First-principles data

According to PBEsol, the band of the antisymmetric Si-O stretch of O bonded to two Si (one mode per cell) at the reacting site before the step O-H* + O-Si(nPr)Cl2* → (O)2Si(nPr)Cl* + HCl (earlier: Si(nPr)Cl3 binds at O-H and loses Cl as HCl) on amorphous SiO$_{2}$ with a surface OH density of 4.1 nm⁻² (1.5 nm² surface cell) (remark: not checked against measurements; one small patch, and a learned potential made the glass; rough, from few k-points) has an I$_{IR}$ per cell (in-plane, x + y) of 370 km/mol.
At the rev-vdW-DF2 level, the band of the symmetric Mo-C stretch of CH2 bonded to C and three Mo (mixed with the skeletal bend at CH2 bonded to C and three Mo; skeletal bend at Mo bonded to C and 10 Mo; one mode per cell) at the reacting site after the step ZnEt2 → ZnEt* + Et* on clean Mo(110) surface (1.1 nm² surface cell) (remark: not checked against measurements; the product may have lower forms) shows an integrated IR absorption intensity per cell, polarised along the surface normal of 0.0 km/mol.
According to rev-vdW-DF2, the band of the rock of BH2 bonded to Si (one mode per cell) at the reacting site after the step BH3(g) → BH2* + H* (at two neighbouring top atoms (bare Si and bare Si)) on H/Si(111) (H-capped everywhere but the reacting site) (1.2 nm² surface cell) (remark: not checked against measurements; the product may have lower forms) has an integrated IR absorption intensity per cell, polarised along the surface normal of 0.0 km/mol.
According to PBEsol, the band of the rock of CH3 bonded to C (mixed with the rock of CH2 bonded to C and O; the highest in wavenumber of 3 such; 3 modes per cell) at the reacting site after the step O-H* + Si(OEt)4 → O-Si(OEt)3* + EtOH on amorphous InGaZnO$_{4}$ with a surface OH density of 6.9 nm⁻² (1.2 nm² surface cell) (remark: not checked against measurements; one small patch, and a learned potential made the glass; the product may have lower forms) has an integrated IR absorption intensity per cell, polarised along the surface normal of 12 km/mol.
At the PBEsol level, the band of the Zn-S stretch of SH bonded to Hf and Zn (mixed with the antisymmetric Hf-Cl stretch of Cl bonded to Hf; 2 modes per cell) at the reacting site after the step S-H* + HfCl4 → S-HfCl3* + HCl on one-third dissociated H$_{2}$S monolayer on zinc-blende ZnS(110) (one molecule per surface Zn, fragments SH and H) (1.2 nm² surface cell) (remark: not checked against measurements; the product may have lower forms; rough, from few k-points) shows an I$_{IR}$ per cell (in-plane, x + y) of 190 km/mol.
At the rev-vdW-DF2 level, the band of the Ge-H stretch of GeH bonded to three Ge (one mode per cell) at the reacting site after the step PH3(g) → PH2* + H* (at the two atoms of one dimer (bare Ge and bare Ge)) on bare Ge(001)-2×1 (2.6 nm² surface cell) (remark: not checked against measurements; the product may have lower forms) shows an integrated IR absorption intensity per cell, polarised along the surface normal of 21 km/mol.
According to rev-vdW-DF2, the band of the antisymmetric Ru-O stretch of O bonded to In and three Ru (2 modes per cell) at the reacting site after the step InMe3 → InMe2* + Me* on Ru(0001) + 1/4 ML O (hcp hollows, 2×2) (1.0 nm² surface cell) (remark: not checked against measurements; the product may have lower forms) has an integrated IR absorption intensity per cell, polarised along the surface normal of 0.2 km/mol.
At the PBEsol level, the band of the Si-N stretch of NH2 bonded to Si (mixed with the motion of the slab's own bonds; 6 modes per cell) at the reacting site before the step N-MoF5* + N2H4 → N-MoF4(NHNH2)* + HF (earlier: MoF6 binds at N-H and loses F as HF; one surface proton had also moved) on β-Si$_{3}$N$_{4}$(0001) with 6.0 NH$_{2}$/nm² and 6.0 NH/nm² (1.5 nm² surface cell) (remark: not checked against measurements; less sure, as it couples to atoms that were held; rough, from few k-points) shows an I$_{IR}$ per cell (in-plane, x + y) of 710 km/mol.